DFT results

r²SCAN + Kubo-Greenwood on PBEsol geometries run on TiN (space group #225), vacancies created by randomly removing Ti atoms, 12.0 per 100 lattice sites, or 24% of the Ti sites, atoms at rest, averaged over directions (remark: not checked against measurements; the cells have too few levels near the Fermi level for a sure extrapolation; the true value may be far higher, owing to localization) finished: ρ_0 = 961 μΩ-cm, concentration-normalised residual resistivity of the defects = 80 μΩ cm per % of sites